Relaxed structures from a DFT study of the reaction O-H* + Mn(EtCp)2 → O-Mn(EtCp)* + EtCpH (first ligand exchange) on hydroxylated monoclinic HfO2(-111), with 2.3 terminal OH and 2.3 bridging OH per nm²

They can include metastable forms and reference structures, such as a clean host or a free molecule. Learned potentials proposed many of the starting structures, and made any amorphous part.

A slab (C7H20Hf36MnO78, net moment 3 μB), relaxed in r2SCAN+rVV10 with the first 45 atoms held:
142
Lattice="11.8704 0 0 -4.9449 11.0328 0 0 0 30" pbc="T T F"
H 5.751 0.775 6.004
H 0.148 4.439 6
H 6.411 8.122 6.001
O 6.536 0.742 6.556
O 0.933 4.409 6.553
O 7.196 8.091 6.554
H 7.313 2.317 6.789
H 1.708 5.995 6.787
H -3.897 9.674 6.787
O 7.827 3.063 7.194
O 2.221 6.74 7.193
O -3.384 10.418 7.194
O 10.59 0.437 7.717
O 4.985 4.115 7.717
O -0.62 7.793 7.717
O 4.18 0.523 7.891
O -1.425 4.201 7.891
O 4.84 7.878 7.891
O 1.743 1.992 8.309
Hf 9.5 2.307 8.263
O 8.008 5.67 8.308
Hf 3.895 5.984 8.263
O 2.403 9.348 8.307
Hf -1.71 9.662 8.263
Hf 6.26 0.164 8.485
O 8.253 0.694 8.528
Hf 3.756 2.563 8.468
Hf 0.655 3.841 8.484
O 2.648 4.372 8.528
Hf -1.849 6.241 8.467
Hf 6.92 7.519 8.484
O -2.957 8.05 8.527
Hf 4.416 9.918 8.467
Hf 0.508 0.409 8.787
Hf 6.774 4.087 8.787
Hf 1.168 7.764 8.787
O 5.817 2.115 9.188
O 0.213 5.793 9.187
O 6.478 9.47 9.187
O -0.555 2.245 9.378
O 5.71 5.923 9.378
O 0.105 9.6 9.378
O 8.502 3.201 9.729
O 2.897 6.879 9.728
O -2.708 10.556 9.728
O 3.697 2.765 10.434
O -1.909 6.447 10.439
O 4.359 10.117 10.433
O 6.611 0.145 10.782
O 1.007 3.826 10.792
O 7.279 7.499 10.794
O 0.207 0.297 10.94
O 6.473 3.982 10.938
O 0.867 7.655 10.94
Hf 5.489 1.978 11.293
Hf -0.128 5.664 11.314
Hf 6.158 9.327 11.296
Hf -0.266 2.275 11.542
Hf 6.002 5.96 11.545
Hf 0.393 9.63 11.546
O 4.226 0.415 11.633
O -1.381 4.086 11.62
O 4.884 7.77 11.618
O 9.626 1.679 11.669
Hf 8.512 3.495 11.749
O 4.018 5.363 11.674
Hf 2.906 7.172 11.75
O -1.58 9.037 11.677
Hf -2.7 10.842 11.755
Hf 8.362 0.119 11.976
Hf 2.753 3.8 11.98
Hf -2.828 7.469 12.017
O 1.776 1.789 12.359
O 8.036 5.473 12.37
O 2.427 9.151 12.36
O 7.232 1.946 12.493
O 1.63 5.631 12.514
O -3.971 9.299 12.502
O 4.553 3.022 12.84
O 5.209 10.363 12.844
O -1.057 6.668 12.874
O -0.275 2.522 13.574
O 5.983 6.222 13.577
O 0.366 9.876 13.581
O 8.8 3.49 13.898
O 3.197 7.204 13.923
O -2.405 10.871 13.936
O 2.425 3.663 14.079
O -3.14 7.345 14.125
O 3.084 11.02 14.078
Hf 1.472 1.676 14.509
Hf 7.737 5.355 14.509
Hf 2.119 9.036 14.505
O 5.604 1.426 14.712
O 6.236 8.756 14.732
Hf 7.596 1.936 14.789
Hf 4.495 3.238 14.799
O -0.003 5.05 14.785
Hf 1.992 5.604 14.802
Hf -3.662 9.287 14.833
Hf 5.136 10.569 14.806
Hf -1.102 6.815 14.916
O 0.226 0.101 15.014
Hf -1.268 3.43 15.039
O 6.511 3.786 15.005
Hf 5.005 7.146 15.039
O 0.909 7.442 15.033
Hf -0.579 10.89 15.016
O 9.656 1.56 15.421
O 4.062 5.255 15.409
O -1.475 9.02 15.535
O 3.275 1.691 15.564
O 9.51 5.231 15.558
O 3.911 9.023 15.579
O 0.424 2.695 16.1
O 6.697 6.411 16.096
O 1.097 10.124 16.068
H 0.945 3.442 16.497
H 7.237 7.164 16.469
H 1.621 10.869 16.472
O 7.29 1.363 16.724
O 1.733 4.984 16.731
O -3.745 8.627 16.68
Mn -2.018 8.278 17.204
H 8.07 1.321 17.284
H 2.531 4.94 17.264
H 1.513 8.082 17.395
H -0.327 5.785 17.581
C -0.862 6.592 18.068
H 8.924 5.838 18.32
C 1.23 8.087 18.449
C -2.194 6.578 18.555
C -0.23 7.78 18.575
H 1.105 10.24 18.696
H 1.776 7.252 18.907
H 2.721 9.576 18.921
C 1.66 9.392 19.101
C -2.399 7.763 19.313
C -1.187 8.491 19.341
H -3.334 8.072 19.757
H -1.027 9.432 19.845
H 1.501 9.369 20.181

A slab (C7H20Hf36MnO78, net moment 3 μB), relaxed in r2SCAN+rVV10 with the first 45 atoms held:
142
Lattice="11.8704 0 0 -4.9449 11.0328 0 0 0 30" pbc="T T F"
H 5.751 0.775 6.004
H 0.148 4.439 6
H 6.411 8.122 6.001
O 6.536 0.742 6.556
O 0.933 4.409 6.553
O 7.196 8.091 6.554
H 7.313 2.317 6.789
H 1.708 5.995 6.787
H -3.897 9.674 6.787
O 7.827 3.063 7.194
O 2.221 6.74 7.193
O -3.384 10.418 7.194
O 10.59 0.437 7.717
O 4.985 4.115 7.717
O -0.62 7.793 7.717
O 4.18 0.523 7.891
O -1.425 4.201 7.891
O 4.84 7.878 7.891
O 1.743 1.992 8.309
Hf 9.5 2.307 8.263
O 8.008 5.67 8.308
Hf 3.895 5.984 8.263
O 2.403 9.348 8.307
Hf -1.71 9.662 8.263
Hf 6.26 0.164 8.485
O 8.253 0.694 8.528
Hf 3.756 2.563 8.468
Hf 0.655 3.841 8.484
O 2.648 4.372 8.528
Hf -1.849 6.241 8.467
Hf 6.92 7.519 8.484
O -2.957 8.05 8.527
Hf 4.416 9.918 8.467
Hf 0.508 0.409 8.787
Hf 6.774 4.087 8.787
Hf 1.168 7.764 8.787
O 5.817 2.115 9.188
O 0.213 5.793 9.187
O 6.478 9.47 9.187
O -0.555 2.245 9.378
O 5.71 5.923 9.378
O 0.105 9.6 9.378
O 8.502 3.201 9.729
O 2.897 6.879 9.728
O -2.708 10.556 9.728
O 3.696 2.764 10.434
O -1.902 6.444 10.433
O 4.359 10.119 10.435
O 6.611 0.145 10.788
O 1.009 3.825 10.787
O 7.274 7.515 10.79
O 0.206 0.296 10.94
O 6.467 3.977 10.941
O 0.865 7.653 10.939
Hf 5.492 1.979 11.295
Hf -0.11 5.653 11.295
Hf 6.146 9.333 11.296
Hf -0.27 2.276 11.545
Hf 0.389 9.627 11.548
O 4.225 0.411 11.62
O -1.378 4.091 11.619
Hf 5.999 5.957 11.56
O 4.883 7.77 11.615
O 9.624 1.681 11.676
O 4.021 5.357 11.682
O -1.593 9.036 11.674
Hf -2.695 10.853 11.746
Hf 8.509 3.502 11.754
Hf 2.911 7.171 11.76
Hf 8.359 0.121 11.983
Hf 2.755 3.796 11.985
Hf -2.849 7.461 11.981
O 8.044 5.479 12.339
O 1.769 1.792 12.356
O 2.424 9.147 12.36
O 7.233 1.952 12.5
O 1.634 5.629 12.506
O -3.979 9.309 12.529
O 4.544 3 12.845
O -1.049 6.685 12.845
O 5.21 10.359 12.849
O -0.281 2.528 13.576
O 5.992 6.22 13.579
O 0.356 9.862 13.586
O 8.798 3.521 13.919
O 3.195 7.2 13.947
O -2.406 10.876 13.915
O 2.418 3.654 14.083
O -3.167 7.343 14.08
O 3.074 11.019 14.071
Hf 1.467 1.685 14.511
Hf 7.709 5.368 14.528
Hf 2.129 9.029 14.51
O 5.586 1.374 14.74
O -0.006 5.066 14.728
Hf -3.623 9.288 14.749
Hf 7.584 1.924 14.794
Hf 4.488 3.203 14.807
Hf 1.989 5.604 14.805
Hf -1.111 6.877 14.809
O 6.262 8.763 14.786
Hf 5.141 10.578 14.812
O 0.249 0.095 15.004
Hf -1.268 3.473 15.026
O 6.497 3.743 14.99
O 0.893 7.448 15.027
Hf -0.603 10.816 15.044
Hf 5.024 7.135 15.113
O 9.653 1.572 15.404
O 4.047 5.217 15.419
O -1.601 8.93 15.458
O 3.255 1.656 15.581
O -2.326 5.334 15.569
O 3.906 9.059 15.558
O 6.733 6.314 16.035
O 0.408 2.714 16.103
O 1.071 10.063 16.109
H 0.92 3.467 16.498
H 1.586 10.821 16.495
O 7.301 1.327 16.731
O 1.689 5.028 16.742
O -3.916 8.763 16.81
H 8.106 1.273 17.252
H 2.489 4.954 17.27
H -3.064 8.7 17.255
Mn 6.602 7.497 17.445
H 6.188 10.644 17.363
H 3.635 7.26 17.766
H 3.805 9.861 17.921
H 10.172 0.882 18.132
C 4.595 7.321 18.264
C 5.657 10.923 18.281
H 5.289 5.189 18.395
C 5.416 6.218 18.699
C 4.601 9.89 18.669
C 5.146 8.503 18.828
H 6.432 11.014 19.045
C 6.448 6.716 19.531
C 6.304 8.122 19.569
H 4.134 10.194 19.613
H 7.228 6.139 20.002
H 6.973 8.805 20.073

A slab (C7H20Hf36MnO78, net moment 1 μB), relaxed in r2SCAN+rVV10 with the first 45 atoms held:
142
Lattice="11.8704 0 0 -4.9449 11.0328 0 0 0 30" pbc="T T F"
H 5.751 0.775 6.004
H 0.148 4.439 6
H 6.411 8.122 6.001
O 6.536 0.742 6.556
O 0.933 4.409 6.553
O 7.196 8.091 6.554
H 7.313 2.317 6.789
H 1.708 5.995 6.787
H -3.897 9.674 6.787
O 7.827 3.063 7.194
O 2.221 6.74 7.193
O -3.384 10.418 7.194
O 10.59 0.437 7.717
O 4.985 4.115 7.717
O -0.62 7.793 7.717
O 4.18 0.523 7.891
O -1.425 4.201 7.891
O 4.84 7.878 7.891
O 1.743 1.992 8.309
Hf 9.5 2.307 8.263
O 8.008 5.67 8.308
Hf 3.895 5.984 8.263
O 2.403 9.348 8.307
Hf -1.71 9.662 8.263
Hf 6.26 0.164 8.485
O 8.253 0.694 8.528
Hf 3.756 2.563 8.468
Hf 0.655 3.841 8.484
O 2.648 4.372 8.528
Hf -1.849 6.241 8.467
Hf 6.92 7.519 8.484
O -2.957 8.05 8.527
Hf 4.416 9.918 8.467
Hf 0.508 0.409 8.787
Hf 6.774 4.087 8.787
Hf 1.168 7.764 8.787
O 5.817 2.115 9.188
O 0.213 5.793 9.187
O 6.478 9.47 9.187
O -0.555 2.245 9.378
O 5.71 5.923 9.378
O 0.105 9.6 9.378
O 8.502 3.201 9.729
O 2.897 6.879 9.728
O -2.708 10.556 9.728
O 3.698 2.76 10.434
O -1.906 6.443 10.435
O 4.356 10.122 10.432
O 6.609 0.15 10.792
O 1.01 3.82 10.787
O 7.274 7.496 10.786
O 0.205 0.302 10.937
O 6.475 3.98 10.939
O 0.865 7.657 10.943
Hf 5.492 1.974 11.294
Hf -0.11 5.653 11.291
Hf 6.149 9.332 11.29
Hf -0.267 2.274 11.544
Hf 5.998 5.955 11.547
O 4.226 0.412 11.625
O -1.379 4.089 11.613
O 4.885 7.768 11.614
Hf 0.386 9.635 11.587
O 9.624 1.683 11.678
O 4.022 5.36 11.674
Hf 2.904 7.176 11.748
O -1.585 9.031 11.679
Hf 8.513 3.496 11.751
Hf -2.692 10.845 11.755
Hf 8.357 0.122 11.98
Hf 2.759 3.797 11.978
Hf -2.846 7.472 11.985
O 1.775 1.783 12.363
O 8.04 5.473 12.365
O 2.428 9.156 12.354
O 7.231 1.955 12.51
O 1.633 5.63 12.498
O -3.975 9.306 12.481
O 4.56 3.009 12.842
O -1.049 6.669 12.845
O 5.202 10.359 12.838
O -0.276 2.538 13.574
O 5.994 6.219 13.583
O 0.346 9.861 13.622
O 8.806 3.518 13.921
O 3.21 7.194 13.911
O -2.382 10.854 13.954
O 2.43 3.671 14.064
O -3.145 7.352 14.091
O 3.085 11.025 14.078
Hf 1.477 1.674 14.505
Hf 7.745 5.362 14.509
Hf 2.109 9.034 14.495
O 0.001 5.047 14.748
O 6.241 8.757 14.73
O 5.59 1.409 14.802
Hf 7.583 1.931 14.809
Hf 4.499 3.231 14.8
Hf 1.999 5.596 14.797
Hf -1.092 6.836 14.809
Hf -3.668 9.299 14.787
Hf 5.13 10.572 14.798
O 0.211 0.113 14.963
Hf -1.259 3.445 15.04
O 6.518 3.788 15.007
Hf 4.999 7.151 15.036
O 0.919 7.42 15.002
Hf -0.622 10.855 15.173
O 9.656 1.568 15.42
O 4.066 5.258 15.42
O -1.429 8.85 15.521
O 3.253 1.732 15.557
O -2.336 5.318 15.575
O 3.922 9.013 15.567
O 0.426 2.697 16.105
O 6.707 6.418 16.104
O 1.176 10.07 16.069
H 0.943 3.459 16.487
H 7.249 7.125 16.519
H 1.691 10.817 16.472
O 1.711 4.978 16.722
O -3.671 8.774 16.682
O 7.324 1.348 16.755
Mn -2.088 9.482 17.216
H 8.134 1.321 17.272
H 2.505 4.936 17.262
H 0.707 7.707 17.436
H 4.768 0.696 17.663
H 2.084 1.111 17.776
C 4.022 -0.001 18.037
C 2.616 0.275 18.204
C 0.804 7.753 18.521
H 1.479 9.796 18.509
H 1.767 7.314 18.787
C -0.627 9.835 18.773
H 0.024 7.129 18.963
C 0.71 9.199 18.998
C -2.875 10.291 19.025
H -3.923 10.158 19.246
C -1.846 9.377 19.344
H -1.966 8.462 19.906
H 0.915 9.242 20.075

A slab (C7H20Hf36MnO78, net moment 3 μB), relaxed in r2SCAN+rVV10 with the first 45 atoms held:
142
Lattice="11.8704 0 0 -4.9449 11.0328 0 0 0 30" pbc="T T F"
H 5.751 0.775 6.004
H 0.148 4.439 6
H 6.411 8.122 6.001
O 6.536 0.742 6.556
O 0.933 4.409 6.553
O 7.196 8.091 6.554
H 7.313 2.317 6.789
H 1.708 5.995 6.787
H -3.897 9.674 6.787
O 7.827 3.063 7.194
O 2.221 6.74 7.193
O -3.384 10.418 7.194
O 10.59 0.437 7.717
O 4.985 4.115 7.717
O -0.62 7.793 7.717
O 4.18 0.523 7.891
O -1.425 4.201 7.891
O 4.84 7.878 7.891
O 1.743 1.992 8.309
Hf 9.5 2.307 8.263
O 8.008 5.67 8.308
Hf 3.895 5.984 8.263
O 2.403 9.348 8.307
Hf -1.71 9.662 8.263
Hf 6.26 0.164 8.485
O 8.253 0.694 8.528
Hf 3.756 2.563 8.468
Hf 0.655 3.841 8.484
O 2.648 4.372 8.528
Hf -1.849 6.241 8.467
Hf 6.92 7.519 8.484
O -2.957 8.05 8.527
Hf 4.416 9.918 8.467
Hf 0.508 0.409 8.787
Hf 6.774 4.087 8.787
Hf 1.168 7.764 8.787
O 5.817 2.115 9.188
O 0.213 5.793 9.187
O 6.478 9.47 9.187
O -0.555 2.245 9.378
O 5.71 5.923 9.378
O 0.105 9.6 9.378
O 8.502 3.201 9.729
O 2.897 6.879 9.728
O -2.708 10.556 9.728
O 3.698 2.759 10.434
O -1.907 6.443 10.435
O 4.355 10.121 10.432
O 6.609 0.148 10.791
O 1.01 3.819 10.787
O 7.275 7.496 10.788
O 0.204 0.301 10.937
O 6.476 3.981 10.94
O 0.866 7.657 10.941
Hf 5.492 1.974 11.294
Hf -0.112 5.653 11.291
Hf 6.151 9.331 11.292
Hf -0.267 2.273 11.546
Hf 5.999 5.956 11.547
O 4.227 0.411 11.627
O -1.379 4.088 11.614
O 4.885 7.768 11.616
Hf 0.385 9.634 11.579
O 9.623 1.684 11.677
O 4.021 5.36 11.673
Hf 2.904 7.176 11.749
O -1.585 9.03 11.675
Hf 8.513 3.497 11.752
Hf -2.695 10.842 11.754
Hf 8.357 0.122 11.978
Hf 2.759 3.797 11.977
Hf -2.846 7.474 11.992
O 1.776 1.78 12.367
O 8.042 5.475 12.369
O 2.421 9.155 12.359
O 7.232 1.954 12.509
O 1.633 5.63 12.497
O -3.976 9.307 12.484
O 4.561 3.012 12.84
O -1.046 6.671 12.843
O 5.199 10.36 12.836
O -0.275 2.535 13.576
O 5.993 6.214 13.583
O 0.337 9.859 13.62
O 8.806 3.516 13.921
O 3.213 7.195 13.911
O -2.375 10.846 13.951
O 2.431 3.669 14.063
O -3.139 7.356 14.1
O 3.082 11.022 14.078
Hf 1.478 1.673 14.511
Hf 7.745 5.363 14.513
Hf 2.11 9.032 14.499
O 0.004 5.041 14.746
O 6.237 8.757 14.716
O 5.588 1.402 14.784
Hf 7.585 1.93 14.806
Hf 4.5 3.235 14.797
Hf 2.004 5.594 14.796
Hf -1.085 6.825 14.81
Hf -3.67 9.302 14.812
Hf 5.128 10.57 14.796
O 0.208 0.113 14.956
Hf -1.259 3.441 15.041
O 6.519 3.783 15.009
Hf 5.003 7.152 15.035
O 0.925 7.415 14.997
Hf -0.622 10.863 15.138
O 9.652 1.566 15.419
O 4.067 5.256 15.417
O 3.262 1.733 15.552
O -2.333 5.311 15.576
O -1.406 8.815 15.562
O 3.918 9.014 15.569
O 0.427 2.694 16.105
O 6.706 6.418 16.1
O 1.152 10.069 16.073
H 0.944 3.456 16.488
H 7.243 7.135 16.513
H 1.671 10.815 16.474
O 7.312 1.343 16.748
O 1.712 4.974 16.72
O -3.764 8.753 16.695
Mn -2.146 9.361 17.233
H 8.113 1.316 17.277
H 2.5 4.935 17.268
H 0.688 7.702 17.468
H 4.827 0.627 17.762
H 2.189 1.15 17.934
C -0.875 11.008 18.188
C 2.695 0.29 18.345
C 0.838 7.722 18.549
H 1.506 9.767 18.579
H 1.819 7.288 18.753
C -0.593 9.788 18.885
H 0.089 7.077 19.013
C 0.75 9.153 19.07
C -2.834 10.261 19.074
H -3.885 10.158 19.301
C -1.813 9.317 19.419
H -1.946 8.428 20.017
H 0.983 9.166 20.141

A slab (C7H20Hf36MnO78, net moment 5 μB), relaxed in r2SCAN+rVV10 with the first 45 atoms held:
142
Lattice="11.8704 0 0 -4.9449 11.0328 0 0 0 30" pbc="T T F"
H 5.751 0.775 6.004
H 0.148 4.439 6
H 6.411 8.122 6.001
O 6.536 0.742 6.556
O 0.933 4.409 6.553
O 7.196 8.091 6.554
H 7.313 2.317 6.789
H 1.708 5.995 6.787
H -3.897 9.674 6.787
O 7.827 3.063 7.194
O 2.221 6.74 7.193
O -3.384 10.418 7.194
O 10.59 0.437 7.717
O 4.985 4.115 7.717
O -0.62 7.793 7.717
O 4.18 0.523 7.891
O -1.425 4.201 7.891
O 4.84 7.878 7.891
O 1.743 1.992 8.309
Hf 9.5 2.307 8.263
O 8.008 5.67 8.308
Hf 3.895 5.984 8.263
O 2.403 9.348 8.307
Hf -1.71 9.662 8.263
Hf 6.26 0.164 8.485
O 8.253 0.694 8.528
Hf 3.756 2.563 8.468
Hf 0.655 3.841 8.484
O 2.648 4.372 8.528
Hf -1.849 6.241 8.467
Hf 6.92 7.519 8.484
O -2.957 8.05 8.527
Hf 4.416 9.918 8.467
Hf 0.508 0.409 8.787
Hf 6.774 4.087 8.787
Hf 1.168 7.764 8.787
O 5.817 2.116 9.188
O 0.213 5.793 9.187
O 6.478 9.47 9.187
O -0.556 2.245 9.378
O 5.71 5.923 9.378
O 0.104 9.6 9.378
O 8.502 3.201 9.728
O 2.897 6.879 9.728
O -2.708 10.556 9.728
O 3.706 2.776 10.437
O -1.906 6.445 10.431
O 4.359 10.123 10.434
O 6.617 0.161 10.788
O 1.01 3.823 10.791
O 7.273 7.502 10.783
O 0.204 0.299 10.938
O 6.471 3.972 10.942
O 0.864 7.658 10.94
Hf 5.489 1.977 11.296
Hf -0.111 5.655 11.293
Hf 6.153 9.331 11.293
Hf -0.27 2.275 11.542
Hf 5.996 5.954 11.546
O 4.22 0.414 11.588
O -1.383 4.09 11.607
O 4.884 7.769 11.612
Hf 0.393 9.639 11.556
O 9.616 1.681 11.679
Hf 8.512 3.496 11.749
O 4.024 5.356 11.692
O -1.58 9.035 11.688
Hf 2.903 7.184 11.759
Hf -2.693 10.848 11.756
Hf 8.358 0.111 11.989
Hf 2.759 3.795 11.989
Hf -2.85 7.473 11.98
O 8.036 5.47 12.35
O 1.772 1.791 12.352
O 2.423 9.162 12.354
O 7.225 1.95 12.539
O 1.632 5.633 12.498
O -3.974 9.304 12.499
O -1.062 6.674 12.838
O 5.21 10.359 12.843
O 4.552 2.966 12.873
O -0.283 2.531 13.57
O 5.991 6.223 13.573
O 0.383 9.963 13.579
O 8.818 3.527 13.914
O 3.203 7.208 13.921
O -2.401 10.869 13.933
O 8.046 0.003 14.095
O 2.422 3.671 14.076
O -3.187 7.331 14.075
Hf 1.475 1.675 14.495
Hf 7.741 5.372 14.505
Hf 2.1 9.069 14.547
O -0.005 5.062 14.732
O 6.259 8.747 14.726
Hf 7.613 1.949 14.777
Hf 4.492 3.227 14.833
Hf 1.99 5.612 14.789
Hf -1.112 6.882 14.8
Hf -3.614 9.28 14.796
Hf 5.164 10.558 14.804
O 0.244 0.094 15.007
O 5.635 1.422 14.968
Hf -1.244 3.474 15.032
O 6.52 3.789 14.965
Hf 5.001 7.155 15.027
O 0.894 7.435 14.968
Hf -0.591 10.796 15.124
O 9.671 1.574 15.417
O 4.058 5.255 15.405
O -1.555 8.89 15.389
O 3.248 1.685 15.528
O -2.339 5.337 15.576
O 3.934 9.026 15.584
O 1.102 10.01 16.042
O 0.426 2.714 16.099
O 6.682 6.393 16.1
H 0.94 3.472 16.486
H 7.193 7.144 16.5
O 1.696 5.027 16.726
O 7.955 8.719 16.732
O 7.529 1.582 16.877
H 8.446 1.581 17.173
H 5.428 3.123 17.268
H 2.49 4.979 17.265
H -3.144 8.687 17.304
H -2.135 10.946 17.452
Mn 6.308 0.135 17.602
H 2.993 2.475 17.82
H 4.532 4.449 18.034
C -1.229 10.919 18.051
C 4.901 3.432 18.18
H -0.756 8.747 18.223
C 3.796 2.448 18.56
C -0.592 9.761 18.556
C 4.276 1.035 18.69
H 5.682 3.471 18.942
H 3.353 2.765 19.511
C 0.406 10.173 19.458
C 5.293 0.573 19.559
H 1.056 9.525 20.029
H 5.861 1.183 20.248

A slab (C7H20Hf36MnO78, net moment 5 μB), relaxed in r2SCAN+rVV10 with the first 45 atoms held:
142
Lattice="11.8704 0 0 -4.9449 11.0328 0 0 0 30" pbc="T T F"
H 5.751 0.775 6.004
H 0.148 4.439 6
H 6.411 8.122 6.001
O 6.536 0.742 6.556
O 0.933 4.409 6.553
O 7.196 8.091 6.554
H 7.313 2.317 6.789
H 1.708 5.995 6.787
H -3.897 9.674 6.787
O 7.827 3.063 7.194
O 2.221 6.74 7.193
O -3.384 10.418 7.194
O 10.59 0.437 7.717
O 4.985 4.115 7.717
O -0.62 7.793 7.717
O 4.18 0.523 7.891
O -1.425 4.201 7.891
O 4.84 7.878 7.891
O 1.743 1.992 8.309
Hf 9.5 2.307 8.263
O 8.008 5.67 8.308
Hf 3.895 5.984 8.263
O 2.403 9.348 8.307
Hf -1.71 9.662 8.263
Hf 6.26 0.164 8.485
O 8.253 0.694 8.528
Hf 3.756 2.563 8.468
Hf 0.655 3.841 8.484
O 2.648 4.372 8.528
Hf -1.849 6.241 8.467
Hf 6.92 7.519 8.484
O -2.957 8.05 8.527
Hf 4.416 9.918 8.467
Hf 0.508 0.409 8.787
Hf 6.774 4.087 8.787
Hf 1.168 7.764 8.787
O 5.817 2.116 9.188
O 0.213 5.793 9.187
O 6.478 9.47 9.187
O -0.556 2.245 9.378
O 5.71 5.923 9.378
O 0.104 9.6 9.378
O 8.502 3.201 9.728
O 2.897 6.879 9.728
O -2.708 10.556 9.728
O 3.699 2.769 10.431
O -1.906 6.448 10.435
O 4.368 10.131 10.436
O 6.616 0.145 10.79
O 1.007 3.826 10.782
O 7.279 7.516 10.79
O 0.204 0.293 10.942
O 6.47 3.983 10.942
O 0.863 7.655 10.938
Hf 5.495 1.979 11.292
Hf -0.113 5.654 11.292
Hf 6.151 9.33 11.292
Hf -0.269 2.277 11.546
Hf 0.389 9.63 11.542
O 4.221 0.412 11.602
O -1.381 4.091 11.608
Hf 5.999 5.963 11.563
O 4.88 7.769 11.583
O 9.631 1.675 11.695
O 4.027 5.358 11.693
O -1.595 9.037 11.683
Hf -2.699 10.852 11.747
Hf 8.509 3.507 11.761
Hf 2.913 7.171 11.756
Hf 8.363 0.117 11.986
Hf 2.755 3.797 11.977
Hf -2.853 7.465 11.993
O 1.77 1.793 12.346
O 8.03 5.484 12.358
O 2.433 9.146 12.351
O 7.237 1.957 12.493
O 1.632 5.629 12.498
O -3.988 9.306 12.544
O 4.542 2.994 12.836
O -1.057 6.679 12.843
O 5.213 10.304 12.875
O -0.275 2.549 13.572
O 5.993 6.302 13.585
O 0.381 9.895 13.568
O 8.814 3.521 13.924
O 3.205 7.195 13.938
O -2.386 10.888 13.912
O 8.03 0.003 14.068
O 2.417 3.653 14.07
O -3.164 7.364 14.103
Hf 1.477 1.699 14.502
Hf 2.136 9.034 14.494
Hf 7.703 5.396 14.552
O 5.606 1.386 14.73
O -0.005 5.067 14.725
Hf 7.598 1.935 14.791
Hf 4.495 3.204 14.796
Hf 1.991 5.601 14.791
Hf -1.099 6.879 14.804
Hf -3.579 9.317 14.777
Hf 5.158 10.586 14.826
O 0.253 0.116 14.942
Hf -1.261 3.476 15.032
O 6.5 3.759 14.962
O 0.906 7.449 15.005
Hf -0.578 10.836 15.032
Hf 5.001 7.115 15.143
O 6.312 8.781 15.064
O 9.671 1.566 15.423
O 4.053 5.205 15.373
O -1.529 8.927 15.404
O 3.906 9.06 15.518
O 3.27 1.661 15.574
O -2.328 5.345 15.584
O 6.721 6.329 16.048
O 0.424 2.717 16.096
O 1.086 10.072 16.099
H 0.936 3.468 16.497
H 1.605 10.821 16.493
O 7.305 1.365 16.731
O 1.694 5.04 16.728
O -3.629 9.085 16.895
H -2.713 9.026 17.187
H 8.104 1.329 17.262
H 2.46 5.011 17.306
H 3.394 7.23 17.297
Mn 6.927 7.674 17.457
C 4.322 7.23 17.862
H 4.787 5.07 18.174
H 4.55 9.412 18.285
H 8.259 5.35 18.458
C 4.941 6.103 18.457
C 4.882 8.399 18.459
C 5.913 6.545 19.366
C 5.857 7.981 19.393
C 8.289 5.704 19.494
H 8.705 6.718 19.501
H 8.988 5.068 20.042
H 6.515 4.66 20.133
C 6.888 5.687 20.116
H 6.415 8.627 20.059
H 6.951 6.016 21.157
